Computed values

Pb2SnZrO6 (P4/mmm) | SevenNet-l3i5 (machine-learned potential) | formation enthalpy: -1.88 eV atom⁻¹
Mg₄NPCl₂ (I-4m2, #119) | PBEsol | formation enthalpy: -1.04 eV atom⁻¹
Ge₃Hf₃N₈ (P-6, #174) | PBEsol (remark: doubtful: it includes the strain energy of another functional's geometry) | formation enthalpy: -0.93 eV atom⁻¹
ZrN (F-43m, #216) | PET-OMat-S (machine-learned potential) | formation enthalpy: -1.48 eV atom⁻¹; vs lab value: ZrN (NaCl type, Fm-3m): formation enthalpy = -364.9 kJ/mol (298 K)